tetragonal Ge4O5Sn in I4 by PBEsol => volume 14.2 A^3/atom
monoclinic C10H24P2O4 in C2/m by HSE06+D3(BJ) => theoretical minimum direct band gap 5.114 eV, direction-averaged hole mass m_h (harmonic mean) 2.601 m_e
tetragonal Pt2Ta5V in P-4m2, opposite spins on successive (001) layers by r2SCAN => DOS near E_F (about ±0.4 eV) 0.895 states/eV per atom, largest atomic spin magnetic moment 1.066 μ_B
monoclinic C18H12 in C2/c, 1 GPa by SCC-DFTB+LJ (tight binding) (remark: doubtful) => electron band mass 6.18 m_e